Calculated properties

boron nitride (BN) (space group F-43m), pair made of a Mg atom occupying a B lattice site and a C atom occupying a B lattice site (Mg_B–C_B), charge state -2, C1 symmetry
functional: HSE06 at r2SCAN's lattice
mean distance from C to 2 N neighbours (for the defect's C): 1.427 Å

diamond (carbon), substitutional Ag (Ag_C), charge +1, spin 1, about C3v symmetry, nucleus: C with 4 C at 1.48 to 1.56 Å, 1.48 Å from the atom with the most spin, mean of 6 alike
functional: DD-PBE0 on HSE06 geometries
isotropic ¹³C hyperfine coupling a: -6.90 MHz
axial ¹³C hyperfine coupling b (A∥ = a + 2b): 0.88 MHz
net spin on the atom (in its Voronoi cell): 0.009 electrons

dinickel silicide (Ni2Si) (space group Pnma), Fe at an interstitial site (Fe_i)
functional: r²SCAN
remark: not checked against measurements; it pushes an atom of Ni off its site
solution energy (against bulk Fe): 3.75 eV

(101) surface of α-cristobalite SiO2 with 4.9 Q³ silanols per nm², reaction O-H* + SiMe3(NHSiMe3) + MeNH2 → O-SiMe3* + SiMe3(NH2) + MeNH2 (first ligand exchange), simulation box cross-sectional area: 1.63 nm2
functional: HSE06-D3(BJ)//r2SCAN+rVV10
remark: r2SCAN+rVV10 missed its lab check on barriers; a higher saddle may lie on the way; a lower path may exist; the saddle covers only a later part of the step; the saddle covers only part of the step
reverse barrier (from an intermediate): 0.10 eV

amorphous In2O3, O atom (neighbours In at 2.07 Å (which has 5 O), In at 2.19 Å (5 O), In at 2.24 Å (5 O), In at 2.46 Å (6 O); 2.88 Å from the defect) at an O vacancy holding one H (charge +1; as H on metal; the missing O was bonded to 4 In; nearest metals In at 2.2 Å, In at 2.3 Å, In at 2.3 Å, In at 2.6 Å and In at 3.9 Å)
functional: r²SCAN
remark: such values missed their lab check; a learned potential made the glass
quadrupole coupling C_Q of ¹⁷O: 2.13 MHz
field-gradient asymmetry η: 0.14

Ga_Si substitutional defect near the SiO2/GaN interface, polar-face model, SiO2/GaN interface #1 (Ga-polar, (0001)), 2.0 Å on the amorphous SiO2 side, bonded to 4 O
functional: HSE06
remark: one site in one model
net spin moment (charge state 0): 1 μB
length of the Ga atom's shortest bond, to O (charge state 0): 1.764 Å
intrinsic atomic orbital (IAO) charge of the Ga atom (charge state 0): 1.20 e
largest Hirshfeld spin of one atom, on O (charge state 0): 0.81 μB

La–Sc co-doped polar o-phase ZrO2 (Pca2_1) with La on 3.12% and Sc on 3.12% of cation sites, compensated by vacancies on 1.56% of O sites, cell relaxed to zero stress, single Zr30LaScO63 SQS, lowest-energy polarization inversion path found with no imposed uniformity, 32 f.u.
functional: r2SCAN+rVV10
remark: not checked against measurements
switching barrier: 30.9 meV per formula unit

the aqueous equilibrium [Hf(OH)6]²⁻ + C2H4O3 ⇌ [Hf(C2H2O3)(OH)4]²⁻ + 2 H2O, ligand, in any protonation state: glycolate
functional: DLPNO-CCSD(T)/CBS//B3LYP-D4 plus ωB97M-V/SMD solvation with no outer waters
remark: not checked against measurements, and ωB97M-V/SMD's mean absolute error on binding constants is 9.3 log units
log10 of the equilibrium constant at 25 °C: 14.9